Simulation summary

When a Ga atom (bonded to 4 O; 2.78 Å from the defect) at an O vacancy (charge +2; the missing O was bonded to 1 In, 1 Ga and 1 Zn; nearest metals In at 2.3 Å, Zn at 2.4 Å, Ga at 2.8 Å, In at 3.1 Å and Ga at 3.4 Å) in low-density amorphous structure of InGaZnO$_4$ at 5.24 grams per cubic centimetre is calculated with HSE06 on r²SCAN geometries (remark: such values missed their lab check; a learned potential made the glass), the C_Q(⁷¹Ga) is 26.2 MHz.
When the reaction [C2H3O2]* + HfCl4 → Cl* + [C2H3O2]HfCl3 at a full inhibitor layer of acetic acid (bound by AcOH + OH* → C2H3O2* + H2O; 3.4 per nm²) on amorphous SiO2 with 4.1 OH per nm² (1.45 nm² cell, gas at 10 Pa) is calculated with transition-state theory on ωB97M-V//r²SCAN+rVV10 (remark: not checked against measurements; an unconfirmed saddle; one patch of a glass that a learned potential made; the separated products may be too high; the slab has a lower form; with estimated vibrations), the base-10 logarithm of the per-site net rate in s⁻¹ at 150 °C, assuming no competing reactions is -1.3, the base-10 logarithm of the per-site net rate in s⁻¹ at 250 °C, assuming no competing reactions is 1.3 and the base-10 logarithm of the per-site net rate in s⁻¹ at 350 °C, assuming no competing reactions is 1.3.